Simulation summary

1. monoclinic ordered Hf$_{0.5}$Zr$_{0.5}$Cl$_4$ (C2): hybrid DFT (HSE06) theoretical bandgap energy 4.37 eV
2. C14H3F4 (P-6): DFT (r2SCAN) minimum plasma energy over polarizations 0.10 eV, principal plasma energy ratio ħω_p,mid/ħω_p,max 1, α$_{sol}$ (flat surface) 66 %, T$_{vis}$ (daylight, 10 nm thick film) 95 %, plasmonic figure of merit −ε′/ε″ at 633 nm 0.00, R(633 nm) 4 %
3. trigonal Ge$_2$TeO$_6$ (P$\bar{3}$1m), (11$\bar{2}$0) slab: r2SCAN+rVV10 specific surface energy 0.94 J m⁻²
4. monoclinic NiPd$_2$P$_4$S$_2$ (P2$_1$/c): r2SCAN+rVV10 formation enthalpy -0.47 eV/atom
5. rhombohedral Cs$_3$LiSi$_4$As$_4$Te$_4$ (R3m): DFT (r2SCAN) net magnetic moment μ 0.00 μB/atom
6. hexagonal NaTaO$_2$ (P$\bar{6}$m2), (0001) slab: DFT (r2SCAN) (remark: may be polar) specific surface energy 1.02 J m⁻²
7. hexagonal LiBeSb (P6$_3$mc): DFT (r2SCAN) incompressibility 58 GPa
8. hexagonal Au$_3$Sn$_2$Sb (P6$_3$/mmc), (20$\bar{2}$1) slab: r2SCAN+rVV10 specific surface energy 0.78 J m⁻²
9. tetragonal Cu$_3$Hg$_2$Ga$_3$Ge$_4$Te$_{16}$ (P$\bar{4}$): DFT (r2SCAN) lattice contribution to the thermal conductivity along a at room temperature (Boltzmann transport, r2SCAN functional) 1.43 W/(m·K), lattice contribution to the thermal conductivity along b at room temperature (Boltzmann transport, r2SCAN meta-GGA) 1.43 W/(m·K), r2SCAN BTE lattice thermal conductivity along c at room temperature 1.02 W/(m·K), cutoff MFP giving half of the total lattice thermal conductivity at room temperature by the BTE with the r2SCAN meta-GGA 68.2 nm, Tr(κ$_L$)/3 of the isotopically pure material at room temperature (BTE, r2SCAN functional) 1.31 W/(m·K), four-phonon contribution to the total scattering rate of heat-carrying phonons at room temperature (BTE, r2SCAN) 14.8 %
10. monoclinic Bi$_2$Mo$_3$Te$_3$ (C2/m), (0 0 1) slab: r2SCAN+rVV10 specific surface energy 0.30 J m⁻²
11. hexagonal MoF$_3$ (P6$_3$22): r2SCAN+U shear modulus μ 27 GPa, Young's modulus 72 GPa
12. tetragonal ScNbN (P4/mmm): DFT (PBEsol) shear modulus μ 91 GPa, Young's modulus 235 GPa
13. monoclinic Be$_2$PH (P2$_1$/m): r2SCAN+rVV10 shear modulus μ 57 GPa, Young's modulus 131 GPa
14. tetragonal Gd$_2$Y$_2$HO$_4$TeF (I$\bar{4}$m2), gap: HSE06, wavelength: 193, period: 100, width: 30, height: 150: r2SCAN with the gap of HSE06, with independent particles 193 nm refractive index (RI) of the film 2.23, imaginary part of the film's refractive index at 193 nm 1.36
15. tetragonal Y$_{11}$Fe$_{12}$C$_{18}$ (I4/mmm): DFT (r2SCAN) atomic volume 12.2 Å³ per atom
16. trigonal NiS$_2$O$_6$F$_2$ (P$\bar{3}$): r2SCAN+U+rVV10 formation enthalpy -1.63 eV/atom
17. tetragonal Mg$_2$Ga$_4$Sn (I4/mmm), (1 1 1) slab: DFT (r2SCAN) specific surface energy 0.75 J m⁻²
18. Pt7VO16 (C2/m): r2SCAN+U net magnetic moment μ 0.00 μB/atom
19. rhombohedral Au$_4$Sn (R$\bar{3}$m): r2SCAN+rVV10 transport spin polarization (negative if minority spins dominate) 0.00 %, RMS Fermi velocity v$_F$,rms 10.55 10⁵ m/s, minimum directional plasma frequency 6.53 eV, ρλ product 11.1 10⁻¹⁶ Ω m², (ρλ)_min (best transport axis) 10.5 10⁻¹⁶ Ω m², product of bulk resistivity and mean free path along the least favourable axis 12.6 10⁻¹⁶ Ω m²
20. SrZr(BO3)2 (R-3): HSE06, on the structure from r2SCAN, of the electrons alone, at long wavelengths HSE06-calculated refractive-index anisotropy Δn 0.133, index of refraction calculated with HSE06 1.755
21. orthorhombic ordered Mg$_{0.5}$Zn$_{0.5}$Se (Pmc2$_1$), temperature: 300: r2SCAN+rVV10 κ$_L$ along the highest-κ direction at room temperature (r2SCAN, BTE) 12.67 W/(m·K), Tr(κ$_L$)/3 of the isotopically pure material at room temperature (BTE, r2SCAN functional) 11.50 W/(m·K), four-phonon contribution to the total scattering rate of heat-carrying phonons at room temperature (BTE, r2SCAN) 16.5 %, cutoff MFP giving half of the total lattice thermal conductivity at room temperature by the BTE with the r2SCAN meta-GGA 82.1 nm, lattice contribution to the thermal conductivity along a at room temperature (Boltzmann transport, r2SCAN functional) 12.67 W/(m·K), lattice contribution to the thermal conductivity along b at room temperature (Boltzmann transport, r2SCAN meta-GGA) 8.68 W/(m·K)
22. tetragonal BaIn$_4$Te$_7$ (P4/mbm): r2SCAN+rVV10 atomic volume 32.6 Å³ per atom
23. tetragonal ZnSb$_2$ (P4$_3$2$_1$2): hybrid DFT (HSE06) theoretical bandgap energy 0.65 eV
24. cubic TaRe$_2$Mn (Fm$\bar{3}$m): r2SCAN, with independent particles imaginary part of the film's refractive index at 365 nm 3.29, 365 nm refractive index (RI) of the film 3.52